With detailed balance with unit sticking on r2SCAN+rVV10//rev-vdW-DF2, we obtain for C2H6 adsorbed on tetragonal MoSi2(110) with mixed Mo/Si termination (remark: the same calculation in rev-vdW-DF2 missed its lab check on binding energies) a lg(k_des/s⁻¹) at T = 200 °C of 10.7, a lg(k_des/s⁻¹) at T = 300 °C of 11.3 and a lg(k_des/s⁻¹) at T = 400 °C of 11.7.
Calculations on an In atom (bonded to 6 O; 3.84 Å from the defect) at interstitial H (charge -1; as H on metal; nearest metals Zn at 1.6 Å, Zn at 1.7 Å, In at 2.6 Å, In at 2.7 Å and In at 3.5 Å) in amorphous mixed oxide of indium, gallium and zinc in the atomic proportions 3:1:1 with r²SCAN (remark: not checked against measurements; a learned potential made the glass; usually not the lowest form at this charge; includes a lasting rearrangement of the glass; without the cell's charged background, about 0.2 eV higher per unit of positive charge; with the core hole its sign may differ) yield a ΔEB(In 1s, initial state) with respect to the pristine-film In average of -0.19 eV and a ΔEB(In 1s, initial state) with respect to the same site in the defect-free cell of -0.10 eV.
With rev-vdW-DF2, we obtain for CCHCHC* on O-precovered Ir(211), 5.5 O nm⁻² (cell cross-section 1.09 nm^2) an adsorbate net charge from Bader charge analysis of -0.51 e, a ΔΦ_ads of -0.35 eV and a highest harmonic vibrational frequency of the adsorbate of 3093 cm⁻¹.
Calculations on thermal ALD of NiAl on Al/Ni-terminated NiAl(110) from Ni(acac)2, then AlH3(N(CH3)3) (doses: 10 Pa for 2 s then 100 Pa for 10 s, with 5 s purges, acac: acetylacetonate) with a mean-field microkinetic model on r2SCAN+rVV10//rev-vdW-DF2 (worse than guessing on published processes) (remark: this model missed its lab check; the model has no sink for the precursor's carbon, so any that stays limits growth; saturation is unsure, as dense layers rebuild the surface; the cycles deposit an excess of the co-reactant's metal, with solid Al2O3 favoured; the co-reactant alone keeps depositing its own metal) yield a net growth per cycle (GPC) of Al at 200 °C of 500 atoms/nm², a net growth per cycle (GPC) of Ni at 200 °C of 0.00 atoms/nm², a net growth per cycle (GPC) of Al at 300 °C of 95000 atoms/nm², a net growth per cycle (GPC) of Ni at 300 °C of 0.00 atoms/nm², a net growth per cycle (GPC) of Al at 400 °C of 3.8e+06 atoms/nm² and a net growth per cycle (GPC) of Ni at 400 °C of 0.012 atoms/nm².
With r²SCAN, we obtain for an O atom (bonded to 1 In, 2 Ga and 1 Zn; 2.75 Å from the defect) at interstitial H (charge -1; as H on metal; nearest metals Ga at 1.6 Å, In at 2.7 Å, Zn at 2.8 Å, In at 3.1 Å and Ga at 3.5 Å) in amorphous mixed oxide of indium, gallium and zinc in the atomic proportions 2:2:1 (remark: not checked against measurements; a learned potential made the glass; usually not the lowest form at this charge; includes a lasting rearrangement of the glass; without the cell's charged background, about 0.2 eV higher per unit of positive charge; with the core hole its sign may differ) a ΔEB(O 1s, initial state) with respect to the pristine-film O average of 0.15 eV and a ΔEB(O 1s, initial state) with respect to the same site in the defect-free cell of -0.14 eV.
With PBEsol (partly with r2SCAN force constants) + T-matrix and Boltzmann transport, we obtain for a substitutional Be impurity (Be_{Si}) in Si (silicon) (defects of charge -2, ignoring scattering from mobile carriers) (remark: the same calculation in r2SCAN missed its lab check on dopants that give free carriers) a lattice thermal conductivity κL (300 K, 1e17 defects/cm³) of 131 W m⁻¹ K⁻¹, a lattice thermal conductivity at 300 K for a defect concentration of 1 × 10¹⁸ cm⁻³ of 131 W m⁻¹ K⁻¹, a κph (T = 300 K, n_def = 1 × 10¹⁹ cm⁻³) of 128 W m⁻¹ K⁻¹, a lattice thermal conductivity (LTC) with 1 × 10^20 defects/cm^3 at T = 300 K of 108 W m⁻¹ K⁻¹ and a κ_lat(300 K) at a defect concentration of 1×10²¹ cm⁻³ of 58.1 W m⁻¹ K⁻¹.
Calculations on a surface Si atom (bonded to H, 4 Ni and Si; 0.1 Å above the adsorbate-free surface's top heavy atom) beside reacted B2H6 (split into B2H5 (on Ni and Si) and H (on Si)) on bare NiSi (010) substrate (Pnma axes, b < a, c) (at a coverage of 0.89/nm²) with PBEsol ΔSCF on r2SCAN+rVV10 geometries (remark: its lab check passed, but had no case like this; the thin slab distorts; the surface is metastable, as it has a lower form; other products may be lower) yield a BE(Si 2p3/2) relative to the Fermi edge with single-line experimental calibration of 99.36 eV and a Si 2p3/2 BE shift from the substrate signal of -0.40 eV.
With RPBE, we obtain for the C11b WSi2(110) / about 10 Å of melt-quenched TaN / C11b WSi2(110) junction (lowest-E of 3 small models, layers in order from the bottom up, parallel close-packed rows) (remark: the same calculation in r2SCAN missed its lab check; a learned potential made the glass) a W_sep,rigid at the weakest cut of 3.43 J/m², a work of separation after relaxation at the weakest rigid cleavage plane of 2.71 J/m², a rigid work of separation (between the lower WSi2 and the TaN) of 3.91 J/m² and a rigid work of separation (between the TaN and the upper WSi2) of 3.43 J/m².